Within RPBE, Rh at the Σ3 (110) twist grain boundary in bcc Mo (one solute atom per 0.84 nm²) (remark: the same calculation in r2SCAN missed its lab check) is found to have a min E_seg vs. substitutional solute in bulk Mo (E_seg < 0: segregation favored) of -0.47 eV.